First-principles data

According to r2SCAN+rVV10, the reaction Si2H6(g) → SiH3* + SiH3* (dissociative adsorption; SiH3 goes to the Ge atom and SiH3 to the Ga atom) at the two atoms of one dimer (bare Ge and bare Ga) on 2×1-reconstructed Ge(001), otherwise H-terminated (2.56 nm² cell) has a Si-Ge bond length of the newly formed bond in the product of 2.37 Å and a Si-Ga bond length of the newly formed bond in the product of 2.39 Å.